Simulation summary

Formula	Case	Theory	Remark	Result
hydroxylated monoclinic HfO2 (001) facet with 7.6 μ-OH groups per nm²	Hf atom (in C9H24HfN3; bonded to 3 N, and to 3 O of the surface) of the adsorbed product of the step O-H* + Hf(NEtMe)4 → O-Hf(NEtMe)3* + HNEtMe, coverage 0.95 per nm²	r²SCAN+rVV10	the product may have lower forms	minimum Hf–N bond length 2.07 Å; largest bond length d(Hf–N) 2.19 Å; distance from Hf to the nearest surface O atom 2.15 Å; largest Hf(adsorbate)–O(surface) bond distance 2.26 Å; height along the surface normal, measured from the adsorbate-free slab's topmost heavy atom 1.2 Å
OH-terminated α-cristobalite SiO2(101) bearing 4.9 single Si–OH groups per square nanometer	Hf atom (in C6H15HfN2; bonded to 2 N and C, and to 2 O of the surface) of the adsorbed product of the step O-Hf(NEtMe)3* → O-Hf(NEtMe)(NMeCHMe)* + HNEtMe (earlier: Hf(NEtMe)4 binds at O-H and loses NEtMe as HNEtMe), coverage 0.61 per nm²	r²SCAN+rVV10	the product may have lower forms	minimum Hf–N bond length 1.94 Å; largest bond length d(Hf–N) 2.12 Å; Hf-C bond distance 2.19 Å; distance from Hf to the nearest surface O atom 2.00 Å; largest Hf(adsorbate)–O(surface) bond distance 2.26 Å; height along the surface normal, measured from the adsorbate-free slab's topmost heavy atom 1.1 Å
(0001)-oriented β-Si3N4 with surface concentrations of 6.0 × 10¹⁴ NH2/cm² and 6.0 × 10¹⁴ NH/cm²	Hf atom (in C2H11AlHfN3; bonded to 3 N, and to 4 N of the surface) of the adsorbed product of the step Hf-N-H* + AlMe3 → Hf-N-AlMe2* + CH4 (earlier: HfCl4 binds at N-H and loses Cl as HCl, then NH3 replaces the grafted group's Cl with NH2, releasing HCl (three times)), coverage 0.67 per nm²	r²SCAN+rVV10	the product may have lower forms	minimum Hf–N bond length 1.98 Å; largest bond length d(Hf–N) 2.31 Å; distance from Hf to the nearest surface N atom 2.19 Å; largest Hf(adsorbate)–N(surface) bond distance 2.66 Å; height along the surface normal, measured from the adsorbate-free slab's topmost heavy atom 0.7 Å